## ordered Hf0.5Zr0.5O2 (space group No. 7), (N_O + Si_Hf) complex, polar orthorhombic phase, Hf and Zr in alternate (001) planes, charge +2, spin 1/2, on the O site with 2 Hf and 2 Zr at a mean 2.19 Å, about C1 symmetry, nucleus: O with 1 N at 1.36 Å, 1 Zr at 2.15 Å and 1 Hf at 2.24 Å, 1.36 Å from the atom with the most spin
r2SCAN on HSE06 geometries results
¹⁷O quadrupole coupling constant: -11.4 MHz
N↑ − N↓ in the atom's Voronoi cell: 0.202 electrons

## alpha-aluminum(III) oxide (space group No. 167), (N_O + Cu_i) complex, charge +2, spin 1, about C1 symmetry, nucleus: O with 4 Al at 1.90 to 2.08 Å and 1 Cu at 2.01 Å, 2.01 Å from the atom with the most spin
r2SCAN on HSE06 geometries results
¹⁷O quadrupole coupling constant: 2.07 MHz
N↑ − N↓ in the atom's Voronoi cell: 0.051 electrons

## monoclinic hafnium(IV) oxide, (Zr_Hf + O_i) complex, charge +1, spin 1/2, about C1 symmetry, nucleus: O with 2 Hf at 2.06 to 2.13 Å, 1 Zr at 2.10 Å and 1 O at 2.20 Å, 2.2 Å from the atom with the most spin
r2SCAN on HSE06 geometries results
remark: this charge is never the stable one
¹⁷O quadrupole coupling constant: -2.26 MHz
N↑ − N↓ in the atom's Voronoi cell: 0.204 electrons

## zircon (ZrSiO4), (Y_Zr + Y_Zr) complex, charge -1, spin 1/2, about Cs symmetry, nucleus: O with 1 Si at 1.60 Å and 2 Zr at 2.15 to 2.30 Å, 2.65 Å from the atom with the most spin, mean of 2 alike
DD-PBE0 on HSE06 geometries results
remark: the sign means little, as η is near 1
¹⁷O quadrupole coupling constant: 2.43 MHz